SOGGA run on monoclinic Cu2SnTe3 in Cm, substitutional Se on the Sn site (SeSn), 1 of 5 replaced finished: density of states within about 0.4 eV of the Fermi level = 0.353 states/eV per atom
r2SCAN meta-GGA run on orthorhombic TaTi3C4 in Cmmm, substitutional Mn on the Ti site (MnTi) (site 1 of 2), 1 of 12 replaced finished: substitution energy = 2.93 eV
DFT (PBEsol) run on face-centered tetragonal In finished: density of states within about 0.4 eV of the Fermi level = 0.415 states/eV per atom
r2SCAN meta-GGA run on cubic Sr2TiRuO6 in Fm-3m, substitutional K on the Sr site (KSr), 1 of 8 replaced finished: substitution energy = 2.95 eV
HSE06 hybrid DFT run on Pb4SnS3Se2 in Cm, (010) surface, 4.2 Å film finished: theoretical smallest direct gap = 2.289 eV
HSE06 hybrid DFT run on tetragonal AgCu7 in P4/mmm, (110) facet, 3.7 Å thick film finished: work function = 4.50 eV
HSE06 hybrid DFT run on cubic CuSn2 in Fm-3m, (110) facet, 11.3 Å thick film (remark: doubtful) finished: density of states within about 0.2 eV of the Fermi level = 0.425 states/eV per atom
r2SCAN meta-GGA run on Al4NP3 in Amm2, neutral P vacancy (site 1 of 2), 32-atom cell, from the pure elements finished: formation energy = 3.21 eV
r²SCAN+SOC run on imiterite (Ag2HgS2) in P21/c, (010) surface, 7.9 Å film finished: electron affinity = 4.38 eV
PBEsol+DMFT run on thortveitite (Sc2Si2O7), substitutional Fe on the Sc site (FeSc), 1 of 8 replaced finished: largest lasting moment of a d shell in the paramagnet = 4.752 μB, largest instantaneous moment of a d shell = 4.775 μB
DFT-LDA run on Ta2Fe3Co, (10-10) film, about 12 Å thick (on the ordered crystal's own axes) finished: net magnetic moment = 0.57 μB per atom
DFT-LDA run on monoclinic Fe2IrRh6 in C2/m, (001) facet, 19.3 Å thick film finished: work function = 5.19 eV
vdW-DF-cx run on monoclinic HfS3 in P21/m, substitutional Mo on the Hf site (MoHf), 1 of 8 replaced (remark: doubtful: it includes the strain energy of another functional's geometry) finished: substitution energy = 3.50 eV
HSEsol run on Ti2GaC MAX phase in P63/mmc, (10-10) facet, 7.9 Å thick film (remark: doubtful: it includes the strain energy of another functional's geometry) finished: surface energy = 2.97 J/m²
HSE06 hybrid DFT run on tetragonal Sc2AsSe in P4/mmm, neutral interstitial Ar (Ar_i), cell size N_atoms = 32 finished: density of states within about 0.4 eV of the Fermi level = 0.315 states/eV per atom
r²SCAN+SOC run on trigonal PdCuSn2 in P-3m1, (11-20) facet, 6.1 Å thick film (remark: doubtful: it includes the strain energy of another functional's geometry) finished: surface energy = 0.99 J/m²